DFT results

Calculations on Co3PtCu8Al2 (Pm) with DFT-r2SCAN (remark: doubtful: it includes the strain energy of another functional's geometry) yield an energy of mixing from Pt2Cu4Al and Co2Cu4Al in the R3m structure of 3.014 meV/atom.